Crystal; Space group; Case; Functional; Remark; Result
F occupying the oxygen site in underdense a-InGaZnO4 (ρ = 5.24 g cm⁻³); -; -; HSE; "a learned potential made the glass; not checked against measurements"; standard deviation over sites of the Fermi level, counted upwards from the conduction band minimum, at which the ion takes two electrons and parts into a neutral O vacancy and a distant ion (charge +1) 0.19 eV
tetragonal (P42/nmc) phase of Hf0.25Zr0.75O2 doped with Gd on 12.5% of cation sites, with 3.12% of the O sites vacant for charge compensation; -; stress-free, one quasi-random Zr21Hf7Gd4O62 cell; GGA-PBEsol; "the same calculation in r2SCAN+rVV10 missed its lab check; the polar phase is strongly distorted; a more distorted form of the stress-free polar phase is lower"; E − E_Pca2_1 -50.2 meV per formula unit
Ga-substituted wurtzite ZnO (cation-site fraction 4.17%) with compensating cation vacancies (cation-site fraction 2.08%); -; stress-free, one quasi-random Zn45Ga2O48 cell, lowest unconstrained path found for polarization reversal in 48 formula units; r²SCAN; not checked against measurements; ferroelectric switching barrier 48.8 meV per formula unit
bare 4H-SiC(11-20); -; "C atom (bonded to 3 H and Si; one of 3 alike) of intact adsorbed SiMe3(NMe2), coverage 0.93 per nm²"; r2SCAN+rVV10; at best metastable, as a reacted form is lower; "C–H bond length 1.09 Å; C–Si bond length 1.87 Å; height above the topmost non-hydrogen atom of the adsorbate-free surface 3.1 Å"
an extra In atom in amorphous NbN; -; relaxed from the largest voids, mean over sites; r²SCAN; "this method missed its lab check; a learned potential made the glass; other atoms move most in some hops; the glass settled further at some sites; single hops understate the barrier to diffusion"; single-hop diffusion barrier, easiest hop 1.96 eV
indium phosphide; F-43m; ordered alloy with beryllium at a site fraction x = 1/8 on the indium sublattice, neutral In7BeP8 cell of symmetry F-43m, in shear on (111) along [11-2], other stresses relaxed; r²SCAN; -; "τ_true at shear strain γ = 1.4% 0.32 GPa; τ_true at shear strain γ = 3.5% 0.78 GPa; τ_true at shear strain γ = 7% 1.50 GPa; τ_true at shear strain γ = 10.5% 2.16 GPa; τ_true at shear strain γ = 14% 2.76 GPa; τ_true at shear strain γ = 17.5% 3.26 GPa"
zinc-blende SiGe; F-43m; tantalum substituting for silicon (TaSi), an ordered alloy, charge -1, spin 1, about Td symmetry, nucleus: Si with 4 Ge at 2.39 to 2.40 Å, 7.87 Å from the atom with the most spin, mean of 12 alike; DD-PBE0 on HSE06 geometries; the isotropic part lacks core polarization; "isotropic hyperfine interaction with the ²⁹Si nucleus -1.97 MHz; ²⁹Si anisotropic HFCC A_aniso (A∥ = A_iso + 2A_aniso) 0.08 MHz"
cubic diamond (carbon); -; substitutional chromium impurity (CrC), charge -1, 1 unpaired electron, no free-carrier scattering, 1e20 defects/cm³; HSE06 (partly with r2SCAN force constants) + T-matrix and Boltzmann transport; "the same calculation in r2SCAN missed its lab check on dopants that give free carriers; leaves out scattering by the defect's spin or reorientation; rough, as its electronic state depends on the k-points"; "mean phonon relaxation rate due to defect scattering at 4 THz 1.2 ns⁻¹; mean phonon relaxation rate due to defect scattering at 6 THz 25 ns⁻¹; mean phonon relaxation rate due to defect scattering at 8 THz 550 ns⁻¹; mean phonon relaxation rate due to defect scattering at 12 THz 67 ns⁻¹; mean phonon relaxation rate due to defect scattering at 16 THz 130 ns⁻¹; mean phonon relaxation rate due to defect scattering at 24 THz 110 ns⁻¹"
amorphous In-Zn oxide (In:Zn = 1:2); -; O atom (bonded to 1 In and 3 Zn at 1.95 to 2.14 Å), defect-free, quenched sample 7; HSE06 on r2SCAN geometries; "such values missed their lab check; a learned potential made the glass"; ¹⁷O NMR quadrupolar coupling parameter C_Q 2.54 MHz
IrCl(CO)3···(CH3)3CNH2 reactant complex on the gas-phase protonolysis pathway to Ir((CH3)3CNH)(CO)3 + HCl; -; singlet; ωB97X-D3(BJ); -; "Ir-Cl bond length (bond that breaks during the reaction) 2.39 Å; Ir-Cl Mayer bond order (bond broken by the reaction) 0.68; H-N bond length (bond that breaks during the reaction) 1.02 Å; H-N Mayer bond order (bond broken by the reaction) 0.96; d(Ir–N) for the bond formed by the reaction 2.35 Å; Mayer bond order for the iridium–nitrogen bond established in the course of the reaction 0.18"
Al0.5Ga0.5N(0001) under H coverage; -; reaction H* + H* → H2(g) (recombinative desorption) at two neighbouring top atoms (Ga-H and Ga-H), H on three top atoms in four, 1.02 nm² cell; rev-vdW-DF2//r2SCAN+rVV10; "r2SCAN+rVV10 missed its lab check on barriers; one random arrangement of the alloy"; "energy barrier 2.42 eV; reverse barrier from the adsorbed products 0.47 eV"
amorphous Ga-Zn oxide (Ga:Zn = 1:5); -; "O atom (neighbours Ga at 1.88 Å (which has 4 O), Zn at 1.95 Å (4 O), Zn at 1.99 Å (4 O), Zn at 2.24 Å (5 O); 2.49 Å from the defect) at an O vacancy with one H 2.4 Å away (charge -1; as H on metal; the missing O was bonded to 4 Zn; the metals nearest to the vacant site are Zn at 1.6 Å, Zn at 1.6 Å, Zn at 1.8 Å, Zn at 2.3 Å and Zn at 3.2 Å)"; HSE06 on r2SCAN geometries; "such values missed their lab check; a learned potential made the glass; the structure isn't a minimum in HSE06; it may ionize in a larger cell; metals trap two of the electrons, and in HSE06 such forms are almost never as stable as charge +1"; "¹⁷O NMR quadrupolar coupling parameter C_Q -3.52 MHz; ηQ 0.57"
titanium nitride; Fm-3m; ordered alloy with zirconium at a site fraction x = 1/8 on the titanium sublattice, neutral Ti7ZrN8 cell of symmetry Fm-3m, in tension along [100], other stresses relaxed; GGA-PBEsol; -; "true stress in tension at 1% strain 5.43 GPa; true stress in tension at 2.5% strain 12.5 GPa; true stress in tension at 5% strain 21.9 GPa; true stress in tension at 7.5% strain 28.6 GPa; true stress in tension at 10% strain 32.5 GPa; true stress in tension at 12.5% strain 34.1 GPa"
α-quartz SiO2(0001), geminal silanol density 9.7 nm⁻²; -; band of the symmetric Hf-Cl stretch of Cl bonded to Hf (one mode per cell) at the reacting site after the step O-H* + HfCl4 → O-HfCl3* + HCl, 1.4 nm² cell; rev-vdW-DF2; the product may have lower forms; mean length of the bonds involved in the stretch 2.364 Å
gas-phase dissociative ionization e⁻ + FeCpEt(CO)2 → FeCpEt(CO) + CO⁺ + 2 e⁻; -; -; ωB97M-V//ωB97X-D3(BJ); "not checked against measurements; a ground state's spin is unsure"; thermochemical threshold at 0 K 15.36 eV
elementary step AlH(CH3)2I(ads) + Cu(ads) → AlH(CH3)I(ads) + Cu(CH3)(ads) on θ-CuAl2(101) (Al/Cu termination); -; -; optB88-vdW//rev-vdW-DF2; "this method puts whole depositions too far uphill; a bond is so stretched that an adsorbate may be little more than its pieces"; reaction energy E_rxn, non-interacting separate adsorbates 0.31 eV